DFT results

Compound  Space group  Case  observed  Functional  Remark  Result
beta-NiUO₄  -  (001) slab  -  r2SCAN+U  -  ionization potential (IP) 6.84 eV
intermetallic CsBaBi₂  P4/mmm  -  -  r²SCAN  -  cell volume per atom 45.6 A^3/atom
NaInTi(PO₄)₂(SO₄)  Cc  -  -  HSE06  -  calculated bandgap 4.11 eV
O3-LiCoO₂  -  -  -  the Bethe-Salpeter equation (on r2SCAN's bands, from G0W0's gap)  -  calculated optical gap (first bright exciton, based on the G₀W₀ band gap) 2.49 eV
Ta₂AsO₆F  Imma  (110) slab  -  r²SCAN  perhaps lowered by a distortion  surface energy per unit area 0.40 J m⁻²
W2C  P-31m  -  W2C (hexagonal close-packed, P63/mmc): density 17.34 g/cm³ (X-ray density)  PBEsol  -  mass per unit volume 17.05 g/cm³; E_hull (compound itself excluded from the hull) 83 meV atom⁻¹; density of states at the Fermi level 0.56 per eV per atom
Ga2GeS  I-42d  -  -  AMSET without the carriers' screening of phonons (r2SCAN's bands fitted to HSE06's, with spin-orbit coupling)  -  AMSET thermopower at n = 10¹⁹ cm⁻³ and T = 600 K -147 μV/K; inverse electron lifetime due to polar phonons in the impurity-free crystal at 600 K 23.3 per ps; POP share of the total electron scattering rate at 600 K (pure crystal) 90 %
BaDyCuTe₃ (barium dysprosium copper telluride)  Cmcm  -  -  r²SCAN  -  bulk elastic modulus 39 GPa